First-principles data

Ti4Ir3Zn (No. 69), 193Ir Mössbauer effect
functional: r2SCAN meta-GGA
mean isomer shift against Ir metal: 1.55 mm/s

Ti2MnNiIr2Ga2 (No. 115), 193Ir Mössbauer effect
functional: r2SCAN meta-GGA
mean isomer shift against Ir metal: 0.68 mm/s

Co3Ni2Ir4 (No. 12), 193Ir Mössbauer effect
functional: r2SCAN meta-GGA
mean isomer shift against Ir metal: 0.61 mm/s

TiTa2Ir9 (No. 123), 193Ir Mössbauer effect
functional: r2SCAN meta-GGA
mean isomer shift against Ir metal: 0.56 mm/s

Ir3Ge4 (No. 62), 193Ir Mössbauer effect
functional: r2SCAN meta-GGA
mean isomer shift against Ir metal: -0.61 mm/s

CoRh3Ir12 (No. 123), 193Ir Mössbauer effect
functional: r2SCAN meta-GGA
mean isomer shift against Ir metal: 0.28 mm/s

W2CrIr9 (No. 123), 193Ir Mössbauer effect
functional: r2SCAN meta-GGA
mean isomer shift against Ir metal: 0.46 mm/s

Sc2Rh3Ir3 (No. 47), 193Ir Mössbauer effect
functional: r2SCAN meta-GGA
mean isomer shift against Ir metal: 0.93 mm/s

Y6Ir5Al7 (No. 193), 193Ir Mössbauer effect
functional: r2SCAN meta-GGA
mean isomer shift against Ir metal: 0.61 mm/s

YIrZn (No. 189), 193Ir Mössbauer effect
functional: r2SCAN meta-GGA
mean isomer shift against Ir metal: 1.78 mm/s

LaIr3P2 (No. 12), 193Ir Mössbauer effect
functional: r2SCAN meta-GGA
mean isomer shift against Ir metal: -0.70 mm/s

MgIr2O6 (No. 150), 193Ir Mössbauer effect
functional: r2SCAN meta-GGA
mean isomer shift against Ir metal: -0.37 mm/s

Zr2Ir12Si7 (No. 147), 193Ir Mössbauer effect
functional: r2SCAN meta-GGA
mean isomer shift against Ir metal: -0.35 mm/s

Fe5Ir3 (No. 65), 193Ir Mössbauer effect
functional: r2SCAN meta-GGA
mean isomer shift against Ir metal: 0.16 mm/s

La6Ir3Ga (No. 11), 193Ir Mössbauer effect
functional: r2SCAN meta-GGA
mean isomer shift against Ir metal: 3.50 mm/s

Zr4RuIr3 (No. 139), 193Ir Mössbauer effect
functional: r2SCAN meta-GGA
mean isomer shift against Ir metal: 1.65 mm/s

La2MgIr4Ga3 (No. 115), 193Ir Mössbauer effect
functional: r2SCAN meta-GGA
mean isomer shift against Ir metal: 0.67 mm/s

VRhIr4 (No. 65), 193Ir Mössbauer effect
functional: r2SCAN meta-GGA
mean isomer shift against Ir metal: 0.52 mm/s

SrIr3Ga4 (No. 123), 193Ir Mössbauer effect
functional: r2SCAN meta-GGA
mean isomer shift against Ir metal: 1.27 mm/s

Ti8Ir7Al15 (No. 44), 193Ir Mössbauer effect
functional: r2SCAN meta-GGA
mean isomer shift against Ir metal: 0.89 mm/s

TiIr6Al5 (No. 71), 193Ir Mössbauer effect
functional: r2SCAN meta-GGA
mean isomer shift against Ir metal: -0.19 mm/s

Y3Ir5B2 (P4/mbm), 193Ir Mössbauer spectrum
functional: r2SCAN meta-GGA
mean isomer shift against Ir metal: 0.18 mm/s

VW4Ir5 (No. 123), 193Ir Mössbauer effect
functional: r2SCAN meta-GGA
mean isomer shift against Ir metal: 0.87 mm/s

Y4ZrIr5 (No. 123), 193Ir Mössbauer effect
functional: r2SCAN meta-GGA
mean isomer shift against Ir metal: 1.38 mm/s

V2RhIr9 (No. 123), 193Ir Mössbauer effect
functional: r2SCAN meta-GGA
mean isomer shift against Ir metal: 0.57 mm/s

Y2Ir3Ge4 (No. 64), 193Ir Mössbauer effect
functional: r2SCAN meta-GGA
mean isomer shift against Ir metal: -0.16 mm/s

CrRuIr2 (No. 25), 193Ir Mössbauer effect
functional: r2SCAN meta-GGA
mean isomer shift against Ir metal: 0.93 mm/s

Ta4Ir5In (No. 47), 193Ir Mössbauer effect
functional: r2SCAN meta-GGA
mean isomer shift against Ir metal: 0.60 mm/s

Ti2CoIrSb2 (No. 6), 193Ir Mössbauer effect
functional: r2SCAN meta-GGA
mean isomer shift against Ir metal: 0.67 mm/s

Sc3Ir2In4 (P-6), 193Ir Mössbauer spectrum
functional: r2SCAN meta-GGA
mean isomer shift against Ir metal: 0.37 mm/s

CaIr2AlSi (No. 129), 193Ir Mössbauer effect
functional: r2SCAN meta-GGA
mean isomer shift against Ir metal: 0.92 mm/s

U2Ir3Si5 (No. 72), 193Ir Mössbauer effect
functional: r2SCAN meta-GGA
mean isomer shift against Ir metal: 0.57 mm/s